O vacancy with 2 N in place of 2 O beside it near the interface of monoclinic HfO2(001) on amorphous SiO2, z = 0.7 Å into m-HfO2, with z = 0 at interface 1 | DFT-r2SCAN (remark: one site in one model; a metastable level in HSE06; a nearby site is lower; a lower state of another sort isn't counted; the same calculation in HSE06 missed its lab check) | ε(+3/+2) − E_VBM (monoclinic HfO2): 0.41 eV | ε(+2/+1) − E_VBM (monoclinic HfO2): 1.30 eV